Simulation summary

PBEsol predicts that lithium substituting for nickel (Li_Ni) in D019 Ni3Sn (1 in every 18 substituted) has a DOS near E_F (about ±0.4 eV) of 0.756 states/eV per atom. r2SCAN0 gives a neutral oxygen vacancy (V_O) (site 2 of 8) in monoclinic Al2TaNbO8 [Cm, no. 8] (supercell size: 36 atoms) a theoretical electronic gap between occupied and empty levels of 3.264 eV. HSE03 predicts that the (0 1 0) facet of orthorhombic NbPd2 [Immm, no. 71] (11.7 Å thick layer) has an E_vac − E_F of 4.26 eV. vdW-DF2 gives a neutral Li interstitial in In2Ga3As4Sb [I-4m2] (30-atom cell, from the pure elements) (remark: doubtful: it includes the strain energy of another functional's geometry) an energy of formation of 0.27 eV. PBEsol predicts that KInS2 [Pna21] has a ΔE_f of -0.94 eV atom⁻¹. LDA predicts that the (1 0 0) facet of tetragonal TaNb8 [I4/mmm, no. 139] (19.6 Å thick layer) has an E_vac − E_F of 3.36 eV. HSE06 predicts that copper substituting for tantalum (Cu_Ta) in tetragonal tantalum arsenide [I4_1md, no. 109] (1 in every 18 substituted) has a theoretical electronic gap between occupied and empty levels of 0.000 eV. HSE06 gives triclinic Mg4SnGe3N8 [P1, no. 1] a cell volume per atom of 12.2 Å³/atom. PET-OMat-S+D3(BJ) (machine-learned potential) gives zirconium substituting for magnesium (Zr_Mg) in ringwoodite (magnesium orthosilicate) (1 in every 8 substituted) a ΔE_sub of 2.91 eV. r2SCAN predicts that zinc substituting for indium (Zn_In) in tetragonal Ir5In2Sn5 [I4mm, no. 107] (1 in every 6 substituted) (remark: doubtful: the average over energy may be far from the value at the Fermi level itself, and can even change the other way) has a DOS near E_F (about ±0.4 eV) of 0.379 states/eV per atom. PBEsol predicts that tetragonal Ti2Pt12ZnGa [I4/mmm, no. 139] has a DOS near E_F (about ±0.4 eV) of 0.538 states/eV per atom and a formation energy referenced to the P4/mmm phases of TiPt6Ga and TiPt6Zn of -1.725 meV atom⁻¹. HSE06 predicts that neutral hydrogen in an interstitial position (H_i) in cubic NbRhCo4 [F-43m, no. 216] (24-atom supercell, referenced to the pure elements) (remark: doubtful: it includes the strain energy of another functional's geometry) has an energy of formation of -0.23 eV. PET-OMat-S (machine-learned potential) gives cubic dinickel boride [Fm-3m, no. 225] a lowest optical-branch frequency at the BZ center (negative for an imaginary mode) of 310.2 cm-1. r2SCAN+SOC predicts that the (11-20) facet of hexagonal V4AuAsN2 [P-6m2, no. 187] (6.0 Å thick layer) has an E_vac − E_F of 4.34 eV. rev-vdW-DF2 gives triclinic SnPb2O4 [P1, no. 1] a ΔE_f of -1.33 eV atom⁻¹. r2SCAN gives Ga substituting for Ge (site 1 of 2) in Fe2AlGe [Pm-3m] (1 in 8) (remark: doubtful) a degree of spin polarisation around E_F of -24.51 %, a total spin moment per cell of 3.998 Bohr magnetons and a largest on-site spin moment of 1.213 Bohr magnetons. HSE06 predicts that P substituting for O (next to 1 Nb and 2 Sc) in wolframite-type ScNbO4 [P2/c] (1 in 16) has a theoretical electronic gap between occupied and empty levels of 1.360 eV, a total spin moment per cell of 1 Bohr magnetons and a largest on-site spin moment of 0.264 Bohr magnetons. r2SCAN+SOC gives the (11-20) surface of Ta2NbWC3 [R3m] (7.7 Å film) a DOS near E_F (about ±0.2 eV) of 0.579 states/eV per atom. LDA gives orthorhombic Mg2ZnO3 [Cmmm, no. 65] (remark: doubtful: it includes the strain energy of another functional's geometry) a ΔE_f of -2.63 eV atom⁻¹. PBEsol gives FePt2Ni [I-4m2] (remark: without LO-TO splitting) a top zone-centre optical mode of 205 cm-1. HSE06 gives the (1 0 0) facet of monoclinic Pd8Cu3 [C2/m, no. 12] (8.3 Å thick layer) a DOS near E_F (about ±0.2 eV) of 0.637 states/eV per atom. r2SCAN predicts that the (1 1 0) facet of tetragonal Mg3Ir2Ag [P4/mmm, no. 123] (6.7 Å thick layer) has a surface energy σ of 1.66 J/m2. r2SCAN gives silicon substituting for platinum (Si_Pt) in L12 Fe3Pt (1 in every 8 substituted) a ΔE_sub of 0.31 eV. HSE06 gives the (11-20) facet of rhombohedral RbTmO2 [R-3m, no. 166] (3.4 Å thick layer) a magnetization M of 0.50 μB per atom.